Simulation summary

formula	symmetry	functional	result
V3TiC4	Cmmm	vdW-DF3-opt1	ΔE$_{f}$ -0.67 eV per atom
Au$_{3}$CuBa$_{8}$	C2/m, No. 12	HSEsol+SOC	theoretical E$_{gap}$ 0.00 eV